DFT results

| Compound | Symmetry | Theory | Volume [Å³/atom] |
|---|---|---|---|
| Sc2PdSi | Pmmn | r2SCAN | 19 |
| LaNi2In | Pmma | r2SCAN | 19 |